Computed values

2H-ZnS, Te(S), with 12.5% tellurium by DD-r²SCANH → calculated widest gap near the Fermi level 3.212 eV, calculated gap between filled and empty levels 3.212 eV [measured: undoped ZnS (2H, P63mc): band gap 3.91 eV (2 K, gap at Gamma)]
Zr2Rh25 (space group Immm), short dopant–dopant distance by HISS (remark: doubtful: it includes the strain energy of another functional's geometry) → interaction energy of the pair (negative for attraction) 0.389 eV
Ag4Sn2Se5 (space group P-1) by PBEsol → density of states within about 0.4 eV of the Fermi level 0.452 states/eV per atom
Ge4SSe3 (space group P21/m), sheet, 1 layer by rVV10 → cleavage energy 0.50 J/m2
CaPtSb (space group Pnma), As substituting for Sb, 12.5% As by BEEF-vdW → density of states within about 0.4 eV of the Fermi level 0.416 states/eV per atom
LaPtGe3 (100) surface (space group P2/m), 17.0 Å slab by HISS → density of states within about 0.2 eV of the Fermi level 0.271 states/eV per atom
AlB2As3 (100) surface (space group I-4m2), 7.1 Å slab by LDA → work function 4.93 eV
Nb5CrMn4 (space group P4/mmm), (110) surface, 8.6 Å film by r²SCAN+rVV10 → surface energy 2.63 J/m2
ZrAg4 (space group C2/m) by r²SCAN+D3(BJ) → calculated band gap 0.00 eV
Mn6Fe6Pt2CoNi (space group I4mm) by PBEsol (remark: doubtful) → volume 11.1 Å³/atom
Ta2NiPd11Al2 (space group I4/mmm) by r2SCAN → density of states within about 0.4 eV of the Fermi level 0.198 states/eV per atom, energy of mixing from TaPd6Al and TaNi6Al in the P4/mmm structure 3.685 meV/atom
Ag5F3Br2 (space group C2/m), neutral Ag(i), supercell size: 30 atoms, reference: pure elements by r2SCAN → formation energy 1.09 eV
CrMn2Si (110) surface (space group P4/mmm), 7.9 Å slab by WC (remark: doubtful) → density of states within about 0.2 eV of the Fermi level 0.869 states/eV per atom, spin polarisation near the Fermi level -56.32 %, largest spin moment on one atom 1.752 μB
Si2N2O (space group Cmc21), Au(Si), site fraction 1/16 by r2SCAN → substitution energy 10.54 eV
MnRh2S4 (space group I41/amd) by PBEsol+U → largest spin moment on one atom 4.176 μB
In5GaAsSb5 (space group P3m1), Te substituting for As, 1 in 4 by HSE06 → calculated gap between filled and empty levels 0.000 eV